1. amorphous SiO2 with 4.1×10¹⁴ OH/cm², reaction C5H9O2* + H* → tBuCOOH at a full inhibitor layer of pivalic acid (bound by tBuCOOH + OH* → C5H9O2* + H2O; 2.8 per nm²), 1.45 nm² cell: transition-state theory on r²SCAN+rVV10 (remark: this method missed its lab check on layers' densities and losses; an approximate top, which may be no true saddle; an unconfirmed saddle; one patch of a glass that a learned potential made; the saddle covers only part of the step; the slab has a lower form; with estimated vibrations) activation energy of the forward reaction from the local Arrhenius slope at 250 °C 1.26 eV, log10 of the forward Arrhenius prefactor in s⁻¹ at 250 °C 13.2, log10[k₊ (s⁻¹)] for the forward reaction at 250 °C 1.0, base-10 logarithm of the reverse rate coefficient in s⁻¹ at 250 °C 11.6
2. neutral Sr atom interacting with a neutral Mo atom in vacuum, lowest electronic state found, spin-unrestricted: scalar-relativistic r²SCAN ⟨S²⟩ value at R = 0.3 Å 1.00, ⟨S²⟩ value at R = 0.4 Å 2.00, ⟨S²⟩ value at R = 0.45 Å 0.00, ⟨S²⟩ value at R = 0.5 Å 0.00, ⟨S²⟩ value at R = 0.6 Å 0.00, ⟨S²⟩ value at R = 0.7 Å 0.00
3. InGaZnO4 in the amorphous state, Zn atom (bonded to 4 O; 3.78 Å from the defect) at interstitial H (charge +1; as a hydroxyl; nearest metals Zn at 2.2 Å, In at 2.6 Å, Ga at 2.7 Å, In at 2.8 Å and Ga at 2.9 Å): DFT-r2SCAN (remark: not checked against measurements; a learned potential made the glass; without the cell's charged background, about 0.2 eV higher per unit of positive charge; with the core hole its sign may differ) Zn 1s binding energy shift without final-state effects, relative to the Zn average in the defect-free film 0.48 eV, initial-state ΔBE(Zn 1s) vs. the same atom without the defect -0.11 eV
4. planar-constrained hexagonal h-GaN with 33.3% of the cations replaced by La, clamped to the wurtzite phase's (0001) plane at 0% biaxial strain, one quasi-random Ga32La16N48 cell: DFT (LDA) (remark: not checked against measurements) a 3.394 Å, c-axis lattice parameter 5.923 Å
5. tetragonal (P42/nmc) Hf0.5Zr0.5O2:Nd with Nd at a cation-site fraction of 12.5% and compensating V_O at an O-site fraction of 3.12%, stress-free, one quasi-random Hf14Zr14Nd4O62 cell: DFT (LDA) (remark: the same calculation in r2SCAN+rVV10 missed its lab check) ΔE vs. Pca2_1 -35.9 meV per formula unit
6. amorphous In-Ga-Zn oxide (In:Ga:Zn = 3:2:1), O atom (bonded to 3 In and 1 Zn; 3.38 Å from the defect) at an O vacancy holding one H (charge -1; as H on metal; the missing O was bonded to 3 In and 1 Ga; nearest metals Ga at 1.6 Å, In at 1.7 Å, In at 2.3 Å, In at 2.5 Å and Ga at 3.7 Å): DFT-r2SCAN (remark: not checked against measurements; a learned potential made the glass; it may ionize in a larger cell; metals trap two of the electrons, and in HSE06 such forms are almost never as stable as charge +1; without the cell's charged background, about 0.2 eV higher per unit of positive charge; with the core hole its sign may differ) O 1s binding energy shift without final-state effects, relative to the O average in the defect-free film -0.28 eV, initial-state ΔBE(O 1s) vs. the same atom without the defect -0.01 eV
7. the third transition state in the aqueous cleavage of the Si-N bond of Si(NHSiH3)3-NH2 (a cluster model of silicon nitride) by OH⁻ with N(CH3)4⁺, 3 further explicit waters, etchant at 1 mol/L, its parts already together, associative path; at this point: Si-N breaks: ωB97M-V/SMD//B3LYP-D4 Wiberg bond order (WBO) of the silicon–nitrogen bond to the leaving group 0.21, central Si atomic charge (IAO) 1.72 e, IAO charge on the leaving N -0.80 e
8. shorted Hf0.5Zr0.5O2-based FeCAP (Pca21 phase, (111) orientation) with V(111) electrodes, 6 cation planes thick, ordered alloy, bcc V strained to fit the film, abrupt single-domain model, polarization counted from cubic fluorite: r²SCAN+rVV10 (remark: not checked against measurements; an electrode reconstructed) polarization along the film normal for the mid-film structure at zero electric field, with respect to cubic fluorite 33.4 μC/cm², electric displacement field at the center of the film 34.1 μC/cm², out-of-plane strain at the film center relative to bulk with the same in-plane lattice parameters 0.2 %
9. bare TiN(100), reaction [C4H7O]* + Ru(chd)(CO)3 → [C4H7O]Ru(chd)(CO)2* + CO (Ru(chd)(CO)3 = tricarbonyl(1,3-cyclohexadiene)ruthenium) at a full inhibitor layer of butanal (bound by butanal → C4H7O* + ½ H2; 5.6 per nm²), 1.78 nm² cell, gas at 10 Pa: transition-state theory on optB88-vdW//r²SCAN+rVV10 (remark: not checked against measurements; from a constrained structure, not a true saddle; with estimated vibrations) log10 of the fraction of impinging molecules that react at 250 °C -46.1
10. ML NbOCl2 (structure type: NbOI2), at +2% strain along the metal-oxygen chain axis with the other axis held, uniform polarization reversal at fixed lattice: DFT-r2SCAN (remark: not checked against measurements) switching barrier 101.96 meV per 8-atom cell
11. aqueous cleavage of the Zn-O bond of Zn(OH)(H2O)2-OIn(OH)2(H2O) (a cluster model of an oxide of In, Ga, Zn or Sn, such as IGZO or ITO) by oxalic acid, 3 further explicit waters, etchant at 1 mol/L, a path on which the metal first binds the new group: PBE0-D3(BJ)/SMD//B3LYP-D4 (remark: this method missed its lab check; rough, as its top isn't a saddle; the metal has fewer neighbors than in many solids, so may react far more easily than its film; the metal may hold too few waters; ωB97M-V's barriers on metals are below measured ones; forms with a further bridge, which can be much lower, were left out) maximum Gibbs energy rise from the reactants or any minimum to a later transition state at 25 °C 37.1 kJ mol⁻¹, log10 of the reaction rate per bond in 1/s from the Eyring equation at 25 °C with 1 M etchant 6.3
12. AlN (wurtzite), Be content 4.17% and Hf content 4.17% of cation sites, stress-free, one quasi-random Al44Be2Hf2N48 cell: r²SCAN+rVV10 (remark: this method missed its lab check) kt^2 8.0 %
13. PH3 adsorbed on Ir(111): RPBE//rev-vdW-DF2 (remark: the same calculation in rev-vdW-DF2 missed its lab check on binding energies; some starts fell apart, so it may be short-lived) Gibbs adsorption energy within the harmonic approximation at 200 °C and 10 Pa -0.13 eV, Gibbs adsorption energy within the harmonic approximation at 300 °C and 10 Pa 0.09 eV, Gibbs adsorption energy within the harmonic approximation at 400 °C and 10 Pa 0.31 eV
14. gas-phase reaction SiCl3(CH2CH2CH3) + Si(CH3)(OSiH3)3 → SiCl2(CH3)(CH2CH2CH3) + SiCl(OSiH3)3, second reactant: a molecular model of a methyl; surface modeled: a low-k organosilicate: transition-state theory with Eckart tunneling on r²SCAN-D4//ωB97X-D3(BJ) (remark: not checked against measurements) log10 of the bimolecular rate constant in cm³/(molecule·s) at 100 °C (high-pressure limit) -55.6, log10 of the bimolecular rate constant in cm³/(molecule·s) at 200 °C (high-pressure limit) -47.5, log10 of the bimolecular rate constant in cm³/(molecule·s) at 300 °C (high-pressure limit) -42.2, log10 of the bimolecular rate constant in cm³/(molecule·s) at 400 °C (high-pressure limit) -38.4
15. neutral Li atom interacting with a neutral Ta atom in vacuum, lowest electronic state found, classical scattering by the repulsive part of the potential, by centre-of-mass energy: scalar-relativistic LDA (remark: not checked against measurements) σMT(E = 100 eV) 2.07 Å², σMT(E = 300 eV) 1.12 Å², σMT(E = 1000 eV) 0.510 Å², σMT(E = 3000 eV) 0.216 Å²
16. bare Pnma-NiSi(010) (shortest cell edge along b), surface Si atom (bonded to 4 Ni and Si, and to C of the adsorbate; 0.2 Å above the adsorbate-free surface's top heavy atom) beside reacted CH2F2 (split into CH2F (on Si) and F (on Si)), coverage 0.89 per nm²: r²SCAN+rVV10 (remark: the thin slab distorts; the surface is metastable, as it has a lower form; other products may be lower) length of the shortest silicon–nickel bond 2.29 Å, longest Si–Ni bond 2.46 Å, bond distance R(Si–Si) 2.48 Å, Si–C bond length to the adsorbate 1.91 Å